Computed values

1. tetragonal MgLa2 [I4/mmm]: DFT-r2SCAN elastic-constant Debye temperature TD 186.9 K